Na₂CrO₄ [Cmcm, orthorhombic]; r²SCAN; m*_h,a 3.1 m0; effective hole mass parallel to b 4.0 m0; c-axis hole effective mass 5.9 m0
CON6 [Pnma]; r²SCAN+rVV10 shifted to the HSE06 gap; static index of refraction (electronic only) 1.83; optical permittivity ε_opt 3.35; refractive index at 589 nm 1.88; birefringence in the long-wavelength limit 0.696; Δn(589 nm) 0.770; Abbe value 21
KCu₂H₃Se₂O₁₀ [C2/m, monoclinic]; r²SCAN; bulk modulus K 53 GPa
HfCuAl [P-6m2]; r²SCAN; imaginary part of the interband dielectric function at 3 eV 12; imaginary part of the interband dielectric function at 5 eV 12
monoclinic Cd₃TeO₆; r²SCAN; Cd 4d electron count per atom (filled states) 9.9; band center ε_4d − E_VBM of occupied Cd states -6.32 eV; Te 5s electron count per atom (filled states) 0.7; band center ε_5s − E_VBM of occupied Te states -9.44 eV; Te 5p electron count per atom (filled states) 1.2; band center ε_5p − E_VBM of occupied Te states -5.12 eV
K2Tl3NpO6 [C2/m]; r²SCAN; mean atomic volume 19.1 A^3/atom
Y₈As₃S₄ [C2/m, monoclinic]; r²SCAN; unscreened Drude plasma energy 2.84 eV; lowest plasmon excitation energy 16.83 eV; quasi-static Q_LSPR (−ε_1/ε_2) at 633 nm 0.25; solar-weighted absorptance of an optically thick sample 52 %; luminous transmittance of a 10 nm thick film 63 %; hyperbolic bandwidth 0.00 eV
Sr₂Pt₃CuSi₄ [P-4m2, tetragonal]; r²SCAN; strontium electric field gradient (V_zz) 2.54 ×10²¹ V/m²; (V_xx − V_yy)/V_zz at the Sr site 0.48; Sr quadrupolar coupling constant C_Q (absolute value) 18.7 MHz; highest-frequency Sr NQR line 3.07 MHz; copper electric field gradient (V_zz) 1.05 ×10²¹ V/m²; (V_xx − V_yy)/V_zz at the Cu site 0.00
V₂Pd₉Ag [P4/mmm, tetragonal]; r²SCAN; nearest-neighbour bond length d(V–Pd) 2.65 Å; shortest Pd–Pd bond length 2.72 Å; nearest-neighbour bond length d(Pd–Ag) 2.75 Å
RbVO(SO₄)₂ [P2₁2₁2₁, orthorhombic]; r²SCAN; O 2p electron count per atom (filled states) 4.8; band center ε_2p − E_VBM of occupied O states -2.74 eV
ErCuSn [P63/mmc]; r²SCAN; mean Bader atomic volume of erbium 16.9 Å³; mean Bader atomic volume of copper 17.9 Å³; mean Bader atomic volume of tin 28.6 Å³
ZrTi₄Ir [C2/m, monoclinic]; r²SCAN; calculated bandgap 0.00 eV
C14H8Br2N2O2Re [P-1]; r²SCAN+rVV10; separation of the two highest valence bands in the VBM spin channel 0.21 eV
Hf₃Ir₂Au₃ [P-62m, hexagonal]; r²SCAN; bulk modulus K 176 GPa
BaSrSnGe [Amm2]; r²SCAN; Ba 5p electron count per atom (filled states) 6.0; band center ε_5p − E_F of occupied Ba states -14.10 eV; Sn 5s electron count per atom (filled states) 1.6; band center ε_5s − E_F of occupied Sn states -7.29 eV; Sn 5p electron count per atom (filled states) 3.5; band center ε_5p − E_F of occupied Sn states -2.08 eV
Cs₂LiInSb₂ [Ibam, orthorhombic]; r²SCAN+rVV10; formation energy relative to the convex hull 0.0 meV per atom; crystal binding energy relative to isolated atoms 2.57 eV/atom; ρ 4.82 g cm⁻³; spin-orbit-corrected formation energy per atom -0.669 eV/atom